Calculated properties

r2SCAN+rVV10 run on HF on GaN(10-10) with each top-layer Ga capped by one F and each top-layer N by one H, coverage 1.01 per nm², intact finished: shortest hydrogen bond (F-H···F, from the adsorbate's H to the acceptor) = 1.68 Å, largest change in F-H bond length on adsorption = 0.025 Å
binary-encounter-Bethe (BEB) theory on Hartree-Fock orbitals with an ωB97M-V threshold run on gaseous Ir(MeCp)(C2H4)2, name: bis(ethylene)(methylcyclopentadienyl)iridium (remark: not checked against measurements; Hartree-Fock's electronic state may differ from DFT's) finished: electron-impact ionization rate coefficient (Maxwellian electrons, kT = 2 eV) = 1.3e-15 m³/s, electron-impact ionization rate coefficient (Maxwellian electrons, kT = 3 eV) = 8.2e-15 m³/s, electron-impact ionization rate coefficient (Maxwellian electrons, kT = 5 eV) = 4.5e-14 m³/s, electron-impact ionization rate coefficient (Maxwellian electrons, kT = 10 eV) = 2.2e-13 m³/s
r2SCAN + transition-state theory with r2SCAN vibrations run on LuSi [Cmcm], Lu monovacancy (VLu) (remark: this method missed its lab check on diffusion in compounds) finished: log10 of the defect's own diffusion coefficient in cm²/s at 300 °C (along c) = -21.7
r2SCAN+rVV10 run on Zn-Si co-doped wurtzite GaN with 8.33% Zn and 8.33% Si on the cation sites, (0001) film at -2% biaxial strain, one quasi-random Ga40Zn4Si4N48 cell, single domain (remark: not checked against measurements) finished: elastic constant C11 = 394 GPa, elastic constant C12 = 166 GPa, elastic constant C13 = 109 GPa, elastic constant C33 = 439 GPa, elastic constant C44 = 91 GPa
HSE06-D3(BJ)//r2SCAN+rVV10 run on amorphous HfO2 with 6.7×10¹⁴ OH/cm², reaction O-H* + SnCl4 → O-SnCl3* + HCl, 1.19 nm² cell (remark: r2SCAN+rVV10 missed its lab check on barriers; a lower path may exist; one patch of a glass that a learned potential made; the saddle may be that of another motion) finished: activation barrier (from the adsorbed state) = 1.55 eV, transition-state energy (relative to the separated reactants) = -0.73 eV
r2SCAN+rVV10//rev-vdW-DF2 run on the reaction Rh(cyclo[CCH2CH2CHCHCH2CH2CH])* → Rh* + cyclo[CCH2CH2CHCHCH2CH2CH]* on Rh(211) (remark: the same calculation in rev-vdW-DF2 missed its lab check; DFT didn't follow the whole path; the saddle is mainly another motion than the bond's breaking; the slab's lower magnetic state isn't used) finished: activation barrier from the adsorbed reactant = 1.50 eV
optB88-vdW//r2SCAN+rVV10 run on amorphous Ta2O5 with 4.7×10¹⁴ OH/cm², H2O adsorbed on a full inhibitor layer of butanethiol (bound by BuSH + OH* → C4H9S* + H2O; 3.1 per nm²), 1.27 nm² cell (remark: r2SCAN+rVV10 missed its lab check on layers' densities and losses; one patch of a glass that a learned potential made; the slab has a lower form) finished: molecular adsorption energy (negative if bound) = -0.82 eV
PBEsol + Boltzmann transport with a constant mean free path run on Hf2Al3 [Fdd2], r2SCAN structure, axes c < a < b (remark: the same calculation in r2SCAN missed its lab check) finished: apparent carrier density from the size of the mean Hall coefficient at 295 K = 1.35 ×10²² cm⁻³, Hall mobility at 295 K per nm of mean free path = 2.47 cm²/(V s)
RPBE run on Σ27 (115)[1-10] symmetric tilt grain boundary in bcc W (remark: not checked against measurements) finished: work of separation = 4.64 J/m²
r2SCAN+rVV10 run on otherwise Cl-terminated Si(001)-(2×1), reaction SiHCl3(g) → SiCl3* + H* (dissociative adsorption) at the two atoms of one dimer (bare Si and bare Si), 2.36 nm² cell finished: length of the new Si-Si bond in the product = 2.35 Å, length of the new H-Si bond in the product = 1.49 Å
transition-state theory on optB88-vdW//r2SCAN+rVV10 run on amorphous SiO2 with 4.1 OH per nm², carrying the product of O-H* + RuCpEt(CO)2 → O-Ru(C5H5)(CO)2* + C2H6, H2 adsorbed, 1.45 nm² cell (remark: not checked against measurements; one patch of a glass that a learned potential made; the precursor's own reaction is doubtful; the slab has a lower form) finished: log10 of the rate constant of molecular desorption in s⁻¹ (350 °C) = 13.1, log10 of the rate constant of molecular desorption in s⁻¹ (450 °C) = 13.1
ωB97M-V//r2SCAN+rVV10 run on adsorption structure of H2S on bare, non-hydroxylated m-ZrO2(001), coverage 0.93 per nm², reacted: split into SH (on Zr) and H (on O), 1 S-H bond opened (remark: not checked against measurements; the surface is metastable, as it has a lower form; other products may be lower) finished: reactive adsorption energy from the gas (negative if exothermic) = -2.57 eV
PBEsol run on perovskite SrTiO3 with 1 Ba for Sr in 4 formula units, (110) film at +2% biaxial strain, space group Pm (remark: not checked against measurements; for one orientation of the dopants) finished: lowest zone-center optical phonon (20-atom cell, no LO-TO splitting) = 45 cm-1, highest zone-center optical phonon (20-atom cell, no LO-TO splitting) = 795 cm-1
harmonic transition-state theory on rev-vdW-DF2 run on the reaction CH3OH* → CH3O* + H* on Si-terminated tetragonal WSi2(112) (remark: this method missed its lab check on barriers) finished: log10 of the forward rate constant in s⁻¹ (200 °C) = 10.0, log10 of the forward rate constant in s⁻¹ (300 °C) = 10.5, log10 of the forward rate constant in s⁻¹ (400 °C) = 10.8, log10 of the backward rate constant in s⁻¹ (300 °C, per site at unit coverages) = -2.7, log10 of the reaction probability per collision from the gas (300 °C) = -0.3
RPBE on rescaled PBEsol geometries run on Co [Fm-3m], isolated 0.69 nm thick (100) slab, 4 atomic layers, 300 K, current along [011] (remark: not checked against measurements; a lower magnetic state may have been missed) finished: ballistic conductance per width (Fermi level shifted by -0.2 eV) = 12.8 G₀/nm, ballistic conductance per width (Fermi level shifted by -0.1 eV) = 13.5 G₀/nm, ballistic conductance per width (Fermi level shifted by +0.1 eV) = 13.7 G₀/nm, ballistic conductance per width (Fermi level shifted by +0.2 eV) = 14.1 G₀/nm
HSE06 on r2SCAN geometries run on InP (F-43m) with Sn on 3.7% of the In sites (7.3×10²⁰ cm⁻³), periodic array of neutral dopants, at the undoped r2SCAN+rVV10 lattice, no spin-orbit coupling (remark: not checked against measurements) finished: calculated band gap of the undoped host = 1.401 eV